{"formula": "(111) facet of In2O3 in the bixbyite structure, hydroxylated to 3.4 bridging OH per nm²", "case": "N atom (in C6H18N3Sn; bonded to 2 C and Sn) of the adsorbed product of the step O-H* + Sn(NMe2)4 → O-Sn(NMe2)3* + HNMe2, at a coverage of 0.56/nm²", "xc": "r2SCAN+rVV10", "remark": "the product may have lower forms", "N–C bond length [Å]": 1.45, "N–Sn bond length [Å]": 2.03, "height above the topmost non-hydrogen atom of the adsorbate-free surface [Å]": 3.6}